Computed values

[LDA] ordered Hf0.25Zr0.5Ti0.25S2 [#6], 2D slab, 1 layer: EA = 5.79 eV
[HSE06] RbCuC2 [P4/mmm], (110) surface, 12.6 Å film: EA = 2.15 eV
[BLYP+D3(BJ)] ordered In0.5Ga0.5P(010) surface [#26], 13.9 Å film: EA = 3.54 eV
[r2SCAN] HgGeSe(100) surface [#31], 7.8 Å film: EA = 4.02 eV
[HISS] BaPtTeO6 [P312], (11-20) surface, 10.5 Å film (remark: doubtful: the cells may differ in a second way, such as a distortion that only some of them made, so their differences needn't come from the stated change): EA = 3.96 eV
[PBEsol] ordered Ba0.5Sr0.5O(11-20) surface [#187], 7.3 Å film: EA = 0.93 eV
[r2SCAN] RhTeCl, neutral vacant Rh site in a sheet, 36-atom cell (remark: doubtful): EA = 5.10 eV
[r2SCAN] Gadox (gadolinium oxysulfide), (11-20) slab, 7.6 Å film: EA = 1.87 eV